Q: What does HSEsol give for a (100) slab of Ba2CdBi2 intermetallic (Cmc2_1, orthorhombic) (film thickness 10.0 Å)?
A: The electron affinity χ is 3.07 eV.

Q: What does PBEsol give for the (001) orthorhombic AgCl2Cs surface (film thickness 8.3 Å)?
A: The electron affinity χ is 2.70 eV.

Task: estimate the HSE12 result for a (100) slab of strontium oxide (SrO2) (Cmcm, orthorhombic) (film thickness 12.9 Å).
Answer: electron affinity χ 1.01 eV

Q: What does MS1 give for Br_F in a sheet of copper fluoride (CuF3) (1 out of 24) (remark: doubtful)?
A: The electron affinity χ is 8.20 eV.

Q: What does HSE06+D3 give for a two-dimensional (2D) nanosheet of calcium lead iodide (Ca2PbI6) (P-31m, trigonal) (3 layers thick)?
A: The electron affinity χ is 2.80 eV.

Q: What does MS0 give for the (100) B2NP surface (Pmn2_1, orthorhombic) (film thickness 7.2 Å)?
A: The electron affinity χ is 3.80 eV.

Q: What does HSE06 give for the (11-20) AsGaInSb surface (P3m1, trigonal) (film thickness 8.6 Å)?
A: The electron affinity χ is 3.61 eV.

Q: What does r²SCAN+D3(BJ) give for S_Se in a sheet of MgPSe3 (1 out of 24)?
A: The electron affinity χ is 3.74 eV.